Simulation summary

harmonic transition-state theory on optB88-vdW//rev-vdW-DF2 run on the reaction SiHN(C(CH3)(NCH3))(CH3)* → SiN(C(CH3)(NCH3))(CH3)* + H* on Ru(10-11) (remark: the same calculation in rev-vdW-DF2 missed its lab check on barriers; no saddle, as the path falls straight to the products) finished: log10 kf(200 °C) in s⁻¹ = 8.5, log10 kf(300 °C) in s⁻¹ = 9.3, log10 kf(400 °C) in s⁻¹ = 9.9, log10 of the reverse reaction rate per site in s⁻¹ at unit coverages and 300 °C = 5.3
a mean-field microkinetic model on optB88-vdW//rev-vdW-DF2 (worse than guessing on published processes) run on Mo-on-Mo(110) thermal ALD (MoCl4 → AlH3(N(CH3)3)), doses: 10 Pa for 2 s then 100 Pa for 10 s, with 5 s purges (remark: this model missed its lab check; saturation is unsure, as dense layers rebuild the surface; the cycles deposit an excess of the co-reactant's metal, off the film's composition, with solid MoC favoured; the co-reactant alone keeps depositing its own metal) finished: net growth per cycle (GPC) of Mo at 200 °C = 27 atoms/nm²
harmonic transition-state theory on RPBE//rev-vdW-DF2 run on dissociation of adsorbed SiHCH3 into adsorbed SiCH3 and H on the Co/Si-terminated CoSi(100) surface finished: log10 kf(200 °C) in s⁻¹ = 10.5, log10 kf(300 °C) in s⁻¹ = 11.1, log10 kf(400 °C) in s⁻¹ = 11.5
HSE06 on r2SCAN geometries run on amorphous InGaZnO4, In atom (bonded to 5 O; to 6 O without the defect; 2.36 Å from the defect) at an O vacancy holding two H (charge +2; as one H on metal and a hydroxyl; the missing O was bonded to 3 In and 1 Ga; nearest metals In at 2.1 Å, In at 2.2 Å, Ga at 2.3 Å, In at 2.4 Å and Ga at 3.4 Å) (remark: such values missed their lab check, which had only other elements; a learned potential made the glass) finished: ¹¹⁵In quadrupolar coupling constant C_Q = -124 MHz